Calculated properties

Within DD-RSH-CAM, substitutional Ce on the Al site in magnesium aluminum oxide spinel (space group Fd3̄m) is found to have a distance from the Ce atom to its nearest neighbour, O (charge +1) of 2.17 Å, a displacement of the Ce atom from the lattice site (charge +1) of 0.00 Å, a distance from the Ce atom to its nearest neighbour, O (charge 0) of 2.26 Å, a displacement of the Ce atom from the lattice site (charge 0) of 0.01 Å, a distance from the Ce atom to its nearest neighbour, O (charge -1) of 2.30 Å and a displacement of the Ce atom from the lattice site (charge -1) of 0.07 Å.